{"formula": "Cu3AsS4", "sg": "P-43m", "case": "neutral Cu vacancy, 32-atom cell", "xc": "GGA-PBEsol", "density of electronic states g(E) within roughly 0.4 eV on either side of the Fermi level [states/eV per atom]": 0.458}
{"formula": "Mo1 Ru3 Si2", "case": "thin film exposing the (110) face, thickness t ≈ 8 Å (ordered-cell indices), Pt substitution at the outermost Ru sites", "xc": "r²SCAN", "density of electronic states g(E) within roughly 0.2 eV on either side of the Fermi level [states/eV per atom]": 0.493}